DFT results

| formula | space group | method | result |
|---|---|---|---|
| Rb2BiInTe4 | I-42m | r2SCAN+SOC | valence-band spin-splitting energy 2 meV; conduction band spin-splitting energy 300 meV |
| orthorhombic C4H4IN3 | No. 64 | r2SCAN+SOC | valence-band spin-splitting energy 0.00 meV; VB spin-splitting coefficient α 0.00 eV Å; conduction band spin-splitting energy 0.00 meV; k-linear conduction-band spin-splitting coefficient 0.00 eV Å |
| Ba3CeMgS6 | R-3c | r2SCAN+SOC | valence-band spin-splitting energy 0.00 meV; VB spin-splitting coefficient α 0.00 eV Å; conduction band spin-splitting energy 0.00 meV; k-linear conduction-band spin-splitting coefficient 0.00 eV Å |
| tetragonal NH4CsCl2 | No. 141 | r2SCAN+SOC | valence-band spin-splitting energy 0.00 meV; VB spin-splitting coefficient α 0.00 eV Å; conduction band spin-splitting energy 0.00 meV; k-linear conduction-band spin-splitting coefficient 0.00 eV Å |